Calculations on an O atom (bonded to 2 In, 1 Ga and 1 Zn; 3.55 Å from the defect) at interstitial H (charge +1; as a hydroxyl; nearest metals Ga at 2.3 Å, Ga at 2.3 Å, Zn at 2.7 Å, In at 2.8 Å and Zn at 3.0 Å) in a-InGaZnO (In:Ga:Zn = 2:1:2) with HSE06 on r²SCAN geometries (remark: such values missed their lab check; a learned potential made the glass) yield a ¹⁷O quadrupolar coupling constant C_Q of 2.86 MHz.

With HSE06 on r²SCAN geometries, we obtain for an O atom (bonded to 3 In; 2.74 Å from the defect) at interstitial H (charge -1; as H on metal; nearest metals In at 1.8 Å, In at 2.2 Å, In at 2.8 Å, In at 3.4 Å and In at 3.5 Å) in amorphous-phase In2O3 (remark: such values missed their lab check; a learned potential made the glass; usually not the lowest form at this charge) a ¹⁷O quadrupolar coupling constant C_Q of 5.70 MHz.

With r2SCAN, we obtain for an O atom (bonded to 1 In and 2 Ga; 3.15 Å from the defect) at interstitial H (charge +1; as a hydroxyl; nearest metals In at 2.4 Å, Ga at 2.5 Å, In at 2.6 Å, Ga at 3.0 Å and Ga at 3.4 Å) in amorphous In-Ga-O with In:Ga = 1:5 (remark: such values missed their lab check; a learned potential made the glass) a ¹⁷O quadrupolar coupling constant C_Q of -3.97 MHz and an electric field gradient asymmetry parameter of 0.74.

With r2SCAN, we obtain for an O atom (bonded to 4 In at 2.11 to 2.24 Å) in a-InGaZnO (In:Ga:Zn = 10:1:1) (defect-free, quenched sample 2) (remark: such values missed their lab check; a learned potential made the glass) a ¹⁷O quadrupolar coupling constant C_Q of 1.56 MHz and an electric field gradient asymmetry parameter of 0.50.

Calculations on an O atom (bonded to 2 In and 2 Zn; 2.77 Å from the defect) at an O vacancy (charge 0; the missing O was bonded to 2 In and 1 Zn; nearest metals Zn at 1.7 Å, In at 1.9 Å, In at 2.1 Å, In at 3.3 Å and Zn at 3.5 Å) in a-InGaZnO (In:Ga:Zn = 2:1:3) with r2SCAN (remark: such values missed their lab check; a learned potential made the glass; it may ionize in a larger cell) yield a ¹⁷O quadrupolar coupling constant C_Q of -2.11 MHz and an electric field gradient asymmetry parameter of 0.27.

Calculations on an O atom (bonded to 1 Ga and 3 Zn at 1.94 to 2.10 Å) in amorphous Ga-Zn-O with Ga:Zn = 1:1 (defect-free, quenched sample 1) with LAK on r²SCAN geometries (remark: such values missed their lab check; a learned potential made the glass) yield a ¹⁷O quadrupolar coupling constant C_Q of -4.76 MHz.

With HSE06 on r²SCAN geometries, we obtain for an O atom (bonded to 3 Ga; 2.75 Å from the defect) at an O vacancy (charge 0; the missing O was bonded to 4 Ga; nearest metals Ga at 1.5 Å, Ga at 1.8 Å, Ga at 2.3 Å, Ga at 2.3 Å and Ga at 3.4 Å) in amorphous-phase Ga2O3 (remark: such values missed their lab check; a learned potential made the glass) a ¹⁷O quadrupolar coupling constant C_Q of 4.37 MHz.

With HSE06 on r²SCAN geometries, we obtain for an O atom (bonded to 3 In; to 3 In and 1 Ga without the defect; 3.67 Å from the defect) at interstitial H (charge -1; as a hydroxyl; nearest metals In at 2.5 Å, Zn at 2.6 Å, In at 2.7 Å, In at 2.7 Å and In at 3.0 Å) in amorphous In-Ga-Zn oxide (In:Ga:Zn = 4:1:1) (remark: such values missed their lab check; a learned potential made the glass; it may ionize in a larger cell; metals trap two of the electrons, and in HSE06 such forms are almost never as stable as charge +1) a ¹⁷O quadrupolar coupling constant C_Q of 5.38 MHz.

Calculations on an O atom (bonded to 2 In and 1 Zn; 2.59 Å from the defect) at interstitial H (charge +1; as a hydroxyl; nearest metals Zn at 2.3 Å, Zn at 2.6 Å, In at 2.6 Å, In at 2.6 Å and Ga at 2.8 Å) in a-InGaZnO (In:Ga:Zn = 5:1:3) with HSE06 on r²SCAN geometries (remark: such values missed their lab check; a learned potential made the glass) yield a ¹⁷O quadrupolar coupling constant C_Q of 4.29 MHz.

Calculations on an O atom (bonded to 2 In and 1 Ga; 3.80 Å from the defect) at an O vacancy (charge 0; the missing O was bonded to 2 In and 1 Zn; nearest metals In at 1.7 Å, In at 2.0 Å, Zn at 2.6 Å, Ga at 3.4 Å and Ga at 3.7 Å) in amorphous InGaZnO4 with LAK on r²SCAN geometries (remark: such values missed their lab check; a learned potential made the glass) yield a ¹⁷O quadrupolar coupling constant C_Q of 2.95 MHz.

Calculations on an O atom (bonded to 3 In and 1 Zn at 2.04 to 2.14 Å) in amorphous In-Zn-O with In:Zn = 1:3 (defect-free, quenched sample 1) with r²SCAN with semicore states (remark: such values missed their lab check; a learned potential made the glass) yield a ¹⁷O quadrupolar coupling constant C_Q of -1.78 MHz.

With HSE06 on r²SCAN geometries, we obtain for an O atom (of a hydroxyl; neighbours Zn at 1.94 Å (which has 4 O), Zn at 2.22 Å (5 O), In at 2.26 Å (6 O); H at 0.991 Å; 0.99 Å from the defect) at interstitial H (charge +1; as a hydroxyl; nearest metals Zn at 2.2 Å, Zn at 2.3 Å, Zn at 2.4 Å, In at 2.8 Å and In at 2.9 Å) in a-InGaZnO (In:Ga:Zn = 5:1:6) (remark: such values missed their lab check; a learned potential made the glass; the sign means little, as η is near 1) a ¹⁷O quadrupolar coupling constant C_Q of 4.49 MHz and an electric field gradient asymmetry parameter of 0.94.

With LAK on r²SCAN geometries, we obtain for an O atom (bonded to 2 In, 1 Ga and 1 Zn; to 2 In and 1 Ga without the defect; 3.19 Å from the defect) at interstitial H (charge -1; as a hydroxyl; nearest metals In at 2.4 Å, In at 2.6 Å, Zn at 2.6 Å, In at 2.6 Å and In at 3.3 Å) in amorphous In-Ga-Zn oxide (In:Ga:Zn = 2:1:1) (remark: such values missed their lab check; a learned potential made the glass; it may ionize in a larger cell; metals trap two of the electrons, and in HSE06 such forms are almost never as stable as charge +1) a ¹⁷O quadrupolar coupling constant C_Q of 3.32 MHz.

With r2SCAN, we obtain for an O atom (bonded to 1 In, 1 Ga and 1 Zn; 2.76 Å from the defect) at an O vacancy (charge 0; the missing O was bonded to 3 In; nearest metals In at 1.8 Å, In at 2.0 Å, In at 2.6 Å, Ga at 3.4 Å and Ga at 4.0 Å) in a-InGaZnO (In:Ga:Zn = 1:2:1) (remark: such values missed their lab check; a learned potential made the glass; includes a lasting rearrangement of the glass) a ¹⁷O quadrupolar coupling constant C_Q of 6.12 MHz and an electric field gradient asymmetry parameter of 0.29.

Calculations on an O atom (bonded to 2 In, 1 Ga and 1 Zn; 3.47 Å from the defect) at interstitial H (charge -1; as a hydroxyl; nearest metals In at 2.6 Å, In at 2.7 Å, In at 2.8 Å, In at 2.8 Å and Zn at 3.1 Å) in a-InGaZnO (In:Ga:Zn = 4:2:3) with LAK on r²SCAN geometries (remark: such values missed their lab check; a learned potential made the glass; it may ionize in a larger cell; metals trap two of the electrons, and in HSE06 such forms are almost never as stable as charge +1; includes a lasting rearrangement of the glass) yield a ¹⁷O quadrupolar coupling constant C_Q of -2.06 MHz.

Calculations on an O atom (bonded to 2 In and 1 Ga; 3.05 Å from the defect) at an O vacancy (charge 0; the missing O was bonded to 2 In and 1 Ga; nearest metals In at 1.7 Å, In at 1.7 Å, Ga at 2.6 Å, Ga at 3.1 Å and Ga at 3.3 Å) in amorphous In-Ga-O with In:Ga = 2:1 with LAK on r²SCAN geometries (remark: such values missed their lab check; a learned potential made the glass; it may ionize in a larger cell) yield a ¹⁷O quadrupolar coupling constant C_Q of 5.54 MHz.